DFT results

Calculations on the initial uptake of bis(ethylcyclopentadienyl)ruthenium after the inhibitor benzenethiol (100 Pa; a full layer wherever it stays) on bare Cu(111) versus methylated amorphous SiO2 (a model of SiOCH), with 2.8 Si-CH3 and 1.4 OH per nm² (precursor at 10 Pa) with transition-state theory on r2SCAN+rVV10 (no better than guessing on published processes) (remark: this method missed its lab check on sticking probabilities; first steps on ideal surfaces, not a film's selectivity; one patch of a glass that a learned potential made; the limits are for a further step that takes 1 s or no time; the slab may have a lower form; this approach missed its lab check on selectivity; uptake on Cu(111) is rough; uptake on SiOCH may be too high) yield a lower limit of log10 of the uptake-rate ratio Cu(111)/SiOCH at 150 °C of -26.9, a lower limit of log10 of the uptake-rate ratio Cu(111)/SiOCH at 250 °C of -19.2, a lower limit of log10 of the uptake-rate ratio Cu(111)/SiOCH at 350 °C of -16.8, an upper end of the range of log10(rate on Cu(111) / rate on SiOCH) for uptake at 150 °C of -14.5, an upper end of the range of log10(rate on Cu(111) / rate on SiOCH) for uptake at 250 °C of -12.4 and an upper end of the range of log10(rate on Cu(111) / rate on SiOCH) for uptake at 350 °C of -11.1.